HSE06+D3(BJ) predicts that orthorhombic gallium aluminum selenide (GaAlSe3) [Cmc2_1, no. 36] (uniaxial strain ∥ [001]: +2%) has a computed energy band gap of 1.71 eV.
PBEsol+DMFT predicts that tetragonal cadmium cobalt platinum nitride (Cd2CoPtN) [P4/mmm, no. 123] has a computed energy band gap of 0.00 eV.
HSE06 predicts that Sr4CuAg3Zn2 [Cm] (+2% biaxial strain in the (001) plane) has a computed energy band gap of 0.00 eV.
HSE06 gives orthorhombic Rh-Ni-Ag compound RhNi3Ag2 [Amm2, no. 38] a computed energy band gap of 0.00 eV.
HSE06 predicts that tetragonal Au-Mg compound Au3Mg4 [I4/mmm, no. 139] ((110) plane strained biaxially by +1.2%) has a computed energy band gap of 0.00 eV.
B1WC predicts that tetragonal tin mercury selenide (SnHgSe2) [I-42d, no. 122] has a computed energy band gap of 1.00 eV.
PBE0 gives rhombohedral Pb4GeS2Se3 [R-3m, no. 166] (in the Pb4SnS2Se3 lattice) a computed energy band gap of 1.37 eV.
HSE06 gives Mn4Co3Pd [P4/mmm] a computed energy band gap of 0.00 eV.
optB88-vdW gives rhombohedral Fe-Ni-Ga compound Fe4NiGa2 [R-3m, no. 166] ((0001) plane strained biaxially by -0.75%) a computed energy band gap of 0.00 eV.
M06-2X predicts that monoclinic Mn2Mg2S3Se [Cm, no. 8] (uniaxial strain ∥ [001]: +3%) has a computed energy band gap of 5.04 eV.
HSE06 predicts that B2 SnTe (external pressure of 8 GPa) has a computed energy band gap of 0.00 eV. When SnTe (rock salt) at ambient pressure is measured, the band gap is 0.18 eV (300 K, direct).
GW (G0W0 from HSE06) predicts that orthorhombic Al2PAs [Pmn2_1, no. 31] has a computed energy band gap of 2.48 eV.